Computed values

Ir2Ni (No. 62), (001) face, 7.9 Å film
functional: DFT (LDA)
work function φ: 5.1 eV

MgPd2Cu (No. 225), (110) face, 4.3 Å film
functional: DFT-HSE06
work function φ: 4.2 eV

La3Ag2Al4, (001) film, about 8 Å thick (on the ordered crystal's own axes)
functional: HSE12s
work function φ: 3.4 eV

Ag4In5, (100) film, about 10 Å thick, with Sn for the outermost In
functional: rev-vdW-DF2
work function φ: 4.3 eV

FePt2Zn (P4/mmm), (110) surface, 3.9 Å film
functional: DFT-PBEsol
work function φ: 5.1 eV

ScRhCuSi2 (No. 119), (100) face, 5.7 Å film
functional: HISS
work function φ: 4.5 eV

YbHg (No. 221), (110) face, 15.6 Å film
functional: MS-PBEl
work function φ: 3.1 eV

Sc3AgIn2 (P4/mmm), (110) surface, 9.5 Å film
functional: DFT (LDA)
work function φ: 3.6 eV

Rh4Pt5Zn (P4/mmm), (110) surface, 3.9 Å film
functional: DFT-PBEsol
work function φ: 5.6 eV

La2Sc (No. 155), (10-10) face, 3.6 Å film
functional: HSE12s+SOC
work function φ: 2.7 eV

YB6 (Pm-3m), (110) surface, 14.4 Å film
functional: r²SCAN+SOC
work function φ: 5.2 eV
expt.: YB6 (Pm-3m): work function = 2.22 eV (Richardson work function, thermionic emission)

GaAlBAs3 (Imm2), (100) surface, 9.4 Å film
functional: DFT-PBEsol
remark: doubtful
work function φ: 4.8 eV

Ta3Mo5 (No. 107), (100) face, 9.0 Å film
functional: DFT-PBEsol
work function φ: 4.6 eV

MgHf2Ni4Al (No. 164), (10-10) face, 10.7 Å film
functional: HSEsol
work function φ: 3.8 eV

Sc4S (R-3m), (10-11) surface, 8.8 Å film
functional: DFT-r2SCAN
remark: doubtful: the cells may differ in a second way, such as a distortion that only some of them made, so their differences needn't come from the stated change
work function φ: 3.5 eV

Sc2SbS (No. 166), (11-20) face, 9.5 Å film
functional: HSEsol+SOC
work function φ: 3.7 eV